We ran r²SCAN+D3(BJ)-ATM on germanium on the copper site (Ge_Cu) in delafossite LaCuO2 (substituted fraction x = 1/8) and found that its ΔE_sub is 0.51 eV.

We ran BEEF-vdW on tungsten on the chromium site (W_Cr) (site 1 of 2) in Cr3C2 (trichromium dicarbide) in Cmcm (substituted fraction x = 1/18) (remark: doubtful: it includes the strain energy of another functional's geometry) and found that its ΔE_sub is 0.76 eV.

We ran PBEsol on ruthenium on the iron site (Ru_Fe) in ordered Hf0.5Zr0.5Fe2 in F-43m (substituted fraction x = 1/16) and found that its ΔE_sub is 0.01 eV.

When chromium on the titanium site (Cr_Ti) in 1T-titanium disulphide (substituted fraction x = 1/9) is calculated with HSE06 (remark: doubtful: it includes the strain energy of another functional's geometry), the ΔE_sub is 2.56 eV.

When tellurium on the sulfur site (Te_S) (2-fold site) in PdGeS2Se in C2/m (substituted fraction x = 1/12) is calculated with MACE-MPA-0 (machine-learned potential) (remark: doubtful: it includes the strain energy of another functional's geometry), the ΔE_sub is 0.40 eV.

We ran r²SCAN+SOC on selenium on the tellurium site (Se_Te) (next to 1 Be) in BeCd4Te5 in Cm (substituted fraction x = 1/15) (remark: doubtful: it includes the strain energy of another functional's geometry) and found that its ΔE_sub is -0.46 eV.

When Bi substituting for Te (next to 1 Be and 3 Zn) in Be2HgZnTe4 in P3m1 (1 in 16) is calculated with SevenNet-0 (machine-learned potential), the ΔE_sub is 1.33 eV.

When cadmium on the aluminum site (Cd_Al) in TiMo5Al2 in P-4m2 (substituted fraction x = 1/8) is calculated with PBEsol, the ΔE_sub is 2.19 eV.

When titanium on the scandium site (Ti_Sc) (site 3 of 4) in Sc4GaAl2N7 in Cm (substituted fraction x = 1/12) is calculated with PET-MAD-S 1.6 (machine-learned potential), the ΔE_sub is 0.26 eV.

When As substituting for N (next to 4 In and 2 Sc) in YSc2In3N6 in Pmmm (1 in 24) is calculated with r²SCAN+D3(BJ) (remark: doubtful: it includes the strain energy of another functional's geometry), the ΔE_sub is 2.96 eV.

When gallium on the platinum site (Ga_Pt) (next to 4 Al and 8 Pt) in ScPt6Al in P4/mmm (substituted fraction x = 1/24) is calculated with SOGGA, the ΔE_sub is -0.95 eV.

We ran PBEsol on selenium on the arsenic site (Se_As) (site 2 of 2) in ordered InP0.5As0.25Sb0.25 in Cm (substituted fraction x = 1/6) (remark: doubtful) and found that its ΔE_sub is -0.09 eV.

We ran PET-MAD-S 1.6 (machine-learned potential) on germanium on the silicon site (Ge_Si) (4-fold site) in Y2Ni4AlSi3 in C222 (substituted fraction x = 1/9) and found that its ΔE_sub is 0.31 eV.

When Rb substituting for K in CsKSb3 in Fmmm (1 in 6) is calculated with LDA (remark: doubtful: it includes the strain energy of another functional's geometry), the ΔE_sub is -0.02 eV.

When nitrogen on the oxygen site (N_O) (next to 1 Cd and 3 Zn) in ordered Cd0.2Zn0.8O in I-4 (substituted fraction x = 1/15) is calculated with PBEsol, the ΔE_sub is 4.44 eV.

When bismuth on the tin site (Bi_Sn) (2-fold site) in Sn2InSbSe5 in P21 (substituted fraction x = 1/8) is calculated with rVV10, the ΔE_sub is 0.69 eV.

When palladium on the gold site (Pd_Au) in B11 TiAu (substituted fraction x = 1/16) is calculated with r2SCAN, the ΔE_sub is -0.21 eV.

When beryllium on the tin site (Be_Sn) in SnS2 (stannic sulfide) in I41/amd (substituted fraction x = 1/8) is calculated with MACE-MPA-0 (machine-learned potential), the ΔE_sub is 0.88 eV.

When magnesium on the rhodium site (Mg_Rh) in Ti2Rh in I4/mmm (substituted fraction x = 1/9) is calculated with SG4, the ΔE_sub is 2.63 eV.

We ran r²SCAN+SOC on gold on the silicon site (Au_Si) in wurtzite-stannite MgCu2SiSe4 (substituted fraction x = 1/4) (remark: doubtful: it includes the strain energy of another functional's geometry) and found that its ΔE_sub is 2.49 eV.

When indium on the iron site (In_Fe) in cubic perovskite strontium ferrate(IV) in Pm-3m (substituted fraction x = 1/7) is calculated with HSE06, the ΔE_sub is 1.15 eV.

We ran TM on hafnium on the copper site (Hf_Cu) in stannite-type Cu2HgSnSe4 (substituted fraction x = 1/8) (remark: doubtful: it includes the strain energy of another functional's geometry) and found that its ΔE_sub is -0.17 eV.

We ran r²SCAN+D3(BJ)-ATM on In substituting for Ga in W2Rh9Ga in P4/mmm (1 in 4) and found that its ΔE_sub is 0.43 eV.

When H substituting for O (5-fold site) in Sr3SiO5 in P4/ncc (1 in 20) is calculated with SevenNet-0 (machine-learned potential), the ΔE_sub is 4.17 eV.